Task: estimate the DFT (r2SCAN) result for Ge replacing Al in alpha-aluminum oxide (space group R-3c) (charge -1, atom: Ge with 6 O at 2.07 to 2.30 Å, part of the defect).
Answer: ground-state q_Bader(Ge) 1.36 e

Task: estimate the r2SCAN on r2SCAN+rVV10 geometries result for a surface Ge atom (bonded to 3 Ge, and to Si of the adsorbate; 0.4 Å below the adsorbate-free surface's top heavy atom) beside reacted trisilylamine (split into H8NSi3 (on Ge) and H (on Ge)) on p(2×2) asymmetric-dimer reconstruction of clean Ge(100) (surface coverage 0.78 nm⁻²) (remark: other products may be lower).
Answer: ground-state partial charge on Ge from Bader analysis -0.13 e and final-state partial charge on Ge from Bader analysis, including the charge of the core hole -0.64 e

Task: estimate the DFT (r2SCAN) result for Ge substituting for Ir at the (110) antiphase boundary in IrAl (space group Pm-3m) (1/2[1-11] shift, after a sideways translation away from the ideal geometry).
Answer: net atomic charge of Ge from Bader analysis, site nearest the fault plane -0.71 e, distance between germanium and its closest atom, for Ge on the site nearest the fault plane 2.517 angstrom, QTAIM charge of Ge at a site remote from the fault -0.80 e, dNN(Ge) far from the fault 2.63 angstrom and relaxation volume at a bulk-like site far from the fault plane 4.5 Å³

Q: What does DFT (r2SCAN) give for substitutional Ge solute on the Si site at a coherent (111) twin boundary in silicon carbide (space group F-43m) (rotation-type twin, total supercell charge 0)?
A: The net atomic charge of Ge from Bader analysis, site nearest the fault plane is 1.54 e, the distance between germanium and its closest atom, for Ge on the site nearest the fault plane is 1.957 angstrom, the QTAIM charge of Ge at a site remote from the fault is 1.54 e, the dNN(Ge) far from the fault is 1.956 angstrom and the relaxation volume at a bulk-like site far from the fault plane is 3.0 Å³.

Q: What does r2SCAN on r2SCAN+rVV10 geometries give for a surface Ge atom (bonded to H, Si and Ge, and to Si of the adsorbate; 0.1 Å above the adsorbate-free surface's top heavy atom) beside reacted SiCl2 (inserted into a surface Ge-Si bond) on hydrogen-passivated Si0.5Ge0.5(100)-2×1 surface (one H on each dimer atom) (surface coverage 0.82 nm⁻²) (remark: one random arrangement of the alloy; other products may be lower)?
A: The ground-state partial charge on Ge from Bader analysis is 0.09 e and the final-state partial charge on Ge from Bader analysis, including the charge of the core hole is -0.42 e.

Task: estimate the DFT (r2SCAN) result for a defect pair of a N monovacancy and Ge replacing Si in beta-silicon nitride (charge -1, on the N site with 3 Si at 1.73 to 1.74 Å, atom: Ge with 3 N at 1.86 to 1.92 Å, part of the defect) (remark: the vacancy's electrons may be shared out unevenly).
Answer: ground-state q_Bader(Ge) 1.20 e

Q: What does DFT (r2SCAN) give for interstitial Ge in amorphous SiO2 (charge state 0, averaged over cells) (remark: a learned potential made the glass)?
A: The Bader charge of Ge at the transition state of migration is 0.54 e, the net spin moment at the migration saddle point is 0 Bohr magnetons, the NN distance of Ge (migration transition state, TS) is 2.15 angstrom and the network deformation energy of the glass in the activated state of the diffusion hop is 4.28 eV.

Q: What does r2SCAN on r2SCAN+rVV10 geometries give for a surface Ge atom (bonded to 5 O; 1.5 Å below the surface's top heavy atom; one of 6 alike) of clean rutile GeO2(110) surface (remark: less sure, as electrons probably drifted into a level that the hole pulls down)?
A: The final-state partial charge on Ge from Bader analysis, including the charge of the core hole is 2.71 e.

Q: What does DFT (r2SCAN) give for substitutional Ge on the Cu site at the (111) intrinsic stacking fault in copper (space group Fm-3m)?
A: The net atomic charge of Ge from Bader analysis, site nearest the fault plane is -0.05 e, the distance between germanium and its closest atom, for Ge on the site nearest the fault plane is 2.548 angstrom, the QTAIM charge of Ge at a site remote from the fault is -0.04 e, the dNN(Ge) far from the fault is 2.548 angstrom and the relaxation volume at a bulk-like site far from the fault plane is 3.6 Å³.

Task: estimate the DFT (r2SCAN) result for Si-site Ge at a (110) planar stacking fault (SF) in tungsten disilicide (space group I4/mmm) (fault vector 1/4[1-11]).
Answer: net atomic charge of Ge from Bader analysis, site nearest the fault plane -0.19 e, distance between germanium and its closest atom, for Ge on the site nearest the fault plane 2.602 angstrom, QTAIM charge of Ge at a site remote from the fault -0.19 e, dNN(Ge) far from the fault 2.608 angstrom and relaxation volume at a bulk-like site far from the fault plane 2.4 Å³

Q: What does r2SCAN on r2SCAN+rVV10 geometries give for a Ge atom (in GeH3; bonded to 3 H, and to Si and 2 Ni of the surface) of reacted GeH4 (split into GeH3 (on Ni and Si) and H (on Si)) on bare NiSi(010), in the setting Pnma, whose b is the shortest axis (coverage 0.89 per nm²) (remark: the thin slab distorts; the surface is metastable, as it has a lower form; other products may be lower)?
A: The ground-state partial charge on Ge from Bader analysis is 0.63 e, the final-state partial charge on Ge from Bader analysis, including the charge of the core hole is 0.37 e and the Bader electrons gained by the adsorbate upon core-hole creation (overestimates the charge transfer) is 0.98.

Q: What does DFT (r2SCAN) give for substitutional Ge on the N site at the (10-10) IDB* in aluminum nitride (space group P63mc) (in the q = -1 charge state)?
A: The net atomic charge of Ge from Bader analysis, site nearest the fault plane is -2.88 e, the distance between germanium and its closest atom, for Ge on the site nearest the fault plane is 2.184 angstrom, the QTAIM charge of Ge at a site remote from the fault is -2.83 e and the dNN(Ge) far from the fault is 2.195 angstrom.

Task: estimate the DFT (r2SCAN) result for Ge replacing Mo at the peak of the γ-surface path for a 1/2[1-11] displacement on (110) in molybdenum (space group Im-3m).
Answer: net atomic charge of Ge from Bader analysis, site nearest the fault plane -0.60 e, distance between germanium and its closest atom, for Ge on the site nearest the fault plane 2.698 angstrom, QTAIM charge of Ge at a site remote from the fault -0.57 e, dNN(Ge) far from the fault 2.754 angstrom and relaxation volume at a bulk-like site far from the fault plane -1.5 Å³

Q: What does DFT (r2SCAN) give for substitutional Ge solute on the As site at a coherent (111) twin boundary in indium arsenide (space group F-43m) (rotation-type twin, total supercell charge -1)?
A: The net atomic charge of Ge from Bader analysis, site nearest the fault plane is -0.56 e, the distance between germanium and its closest atom, for Ge on the site nearest the fault plane is 2.584 angstrom, the QTAIM charge of Ge at a site remote from the fault is -0.55 e and the dNN(Ge) far from the fault is 2.584 angstrom.

Q: What does DFT (r2SCAN) give for Ge on N's site at the inversion domain boundary of the type IDB* on (10-10) in InN (space group P63mc) (charge -1)?
A: The net atomic charge of Ge from Bader analysis, site nearest the fault plane is -0.87 e, the distance between germanium and its closest atom, for Ge on the site nearest the fault plane is 2.443 angstrom, the QTAIM charge of Ge at a site remote from the fault is -0.80 e and the dNN(Ge) far from the fault is 2.453 angstrom.

Q: What does DFT (r2SCAN) give for Ge on Ga's site next to interstitial F in wurtzite GaN (space group P63mc) (charge 0, atom: Ge with 4 N at 1.92 to 1.94 Å and 1 F at 1.95 Å, part of the defect)?
A: The ground-state q_Bader(Ge) is 2.10 e.